{"compound": "RaZrS3", "space_group": "Pnma", "system": "(101) surface", "method": "r2SCAN+rVV10", "remark": "may be polar", "surface energy [J m-2]": 0.7}
{"compound": "Sc₂PtB₃C₃Bi", "space_group": "R3", "system": "(0001) surface", "method": "r2SCAN", "surface energy [J m-2]": 1.5}
{"compound": "CuReO₄", "space_group": "I4̄", "system": "(112) surface", "method": "r2SCAN+U", "surface energy [J m-2]": 0.2}
{"compound": "YTiTaO₆", "space_group": "P3̄", "system": "(101̄3) surface", "method": "r2SCAN", "surface energy [J m-2]": 1.1}